Computed values

Task: estimate the r2SCAN+rVV10 result for Ce-alloyed polar Pca2₁ ZrO2 with Ce on 6.25% of cation sites ((001)-oriented film at +3% biaxial strain, single Zr30Ce2O64 special quasirandom structure).
Answer: effective coordination number of Ce 6.6, mean bond length of Ce 2.289 Å, effective coordination number of Zr 6.4, mean bond length of Zr 2.157 Å, effective coordination number of O 3.2 and mean bond length of O 2.164 Å

Task: estimate the r2SCAN+rVV10 result for Ce-alloyed polar Pca2₁ HfO2 with Ce on 6.25% of cation sites ((111)-oriented film at +3% biaxial strain, single Hf30Ce2O64 special quasirandom structure).
Answer: effective coordination number of Ce 6.6, mean bond length of Ce 2.274 Å, effective coordination number of Hf 6.5, mean bond length of Hf 2.143 Å, effective coordination number of O 3.3 and mean bond length of O 2.150 Å

Task: estimate the r2SCAN+rVV10 result for Ce-doped monoclinic HfO2 (P21/c) with 3.12% of cation sites substituted (fully relaxed, single Hf31CeO64 SQS).
Answer: effective coordination number of Ce 6.7, mean bond length of Ce 2.244 Å, effective coordination number of Hf 6.7, mean bond length of Hf 2.128 Å, effective coordination number of O 3.4 and mean bond length of O 2.131 Å

Task: estimate the r2SCAN+rVV10 result for 6.25 cat.% Gd + 3.12 cat.% Ce co-doped tetragonal Hf0.5Zr0.5O2 (P42/nmc) with compensating O vacancies on 1.56% of O sites (fully relaxed, single Zr15Hf14Gd2CeO63 SQS).
Answer: effective coordination number of Ce 7.8, mean bond length of Ce 2.319 Å, effective coordination number of O 3.4 and mean bond length of O 2.161 Å

Task: estimate the r2SCAN+rVV10 result for the antipolar Pbca phase of Hf0.5Zr0.5O2 with 6.25% Ce substitution on the cation sublattice (+2% biaxial strain relative to the polar phase's (111) plane, lowest-energy orientation for this phase, one Hf15Zr15Ce2O64 SQS cell).
Answer: effective coordination number of Ce 6.8, mean bond length of Ce 2.284 Å, effective coordination number of Hf 6.8, mean bond length of Hf 2.152 Å, effective coordination number of Zr 6.8 and mean bond length of Zr 2.165 Å

Q: What does r2SCAN+rVV10 give for antipolar orthorhombic (Pbca) ZrO2 with Ce on 12.5% of the cation sites, with the dopants filling adjacent cation planes in turn, normal to the polar phase's c axis (no applied stress or strain, modeled with a Zr28Ce4O64 cell)?
A: The effective coordination number of Ce is 6.8, the mean bond length of Ce is 2.271 Å, the effective coordination number of Zr is 6.8, the mean bond length of Zr is 2.154 Å, the effective coordination number of O is 3.4 and the mean bond length of O is 2.163 Å.

Task: estimate the r2SCAN+rVV10 result for Ce-doped Pca21 HfO2, 12.5% of cation sites, with (100)-layered dopants occupying adjacent cation planes in sequence (no applied stress or strain, modeled with a Hf28Ce4O64 cell).
Answer: effective coordination number of Ce 6.7, mean bond length of Ce 2.261 Å, effective coordination number of Hf 6.8, mean bond length of Hf 2.137 Å, effective coordination number of O 3.4 and mean bond length of O 2.147 Å